First-principles data

| Formula | Symmetry | Case | Theory | Remark | Result |
|---|---|---|---|---|---|
| MgPb2Sn2Te5 | R3m, No. 160 | - | DFT-HSE06 | - | computed energy gap 0.70 eV |
| Ag2FeCuAs2O8 | P-4, No. 81 | - | PET-OMat-S (machine-learned potential) | doubtful: it relaxed to a cell whose proportions differ from the given one's by over 8% | C44 15.35 GPa; Poisson's ratio from the Hill-averaged bulk and shear moduli 0.365; polycrystalline longitudinal elastic wave velocity v_l 3.806 km s⁻¹; transverse sound velocity v_t of the polycrystalline aggregate 1.757 km s⁻¹; Debye temperature from elastic constants 237.9 K |
| W5Ta | P4/mmm, No. 123 | - | DFT (LDA) | doubtful: it includes the strain energy of another functional's geometry | E_f -0.04 eV per atom |
| W5Al2C3 | R-3m, No. 166 | -4.5% equibiaxial strain in (11-20) | DFT-r2SCAN | - | volume per atom 12.3 Å³/atom |
| RaO | F-43m, No. 216 | - | DFT-r2SCAN | - | modulus of rigidity (Hill average) 7.90 GPa; aggregate Young's modulus Y (VRH) 22.45 GPa; total energy with respect to the NaCl-type structure 79.07 meV/atom; Poisson's ratio from the Hill-averaged bulk and shear moduli 0.421; polycrystalline longitudinal elastic wave velocity v_l 2.878 km s⁻¹ |
| C2N2S | Cmce | - | HSE06+D3 | - | crystallographic density D_x 1.373 g/cc; mean NN distance 1.262 Å; unit-cell edge length a 8.868 Å; b 7.060 Å; length of lattice vector c 13.00 Å; mean distance d_avg of the 2 nearest atoms from the S site 1.689 Å |
| Y3As2 | R-3m | - | DFT (LDA) | - | lowest zone-center optical phonon frequency (negative if imaginary) 82.04 cm^-1 |
| TiNi5 | C2/m, No. 12 | - | DFT-r2SCAN | - | electronic density of states near the Fermi level (within about 0.2 eV) 1.001 states/eV per atom |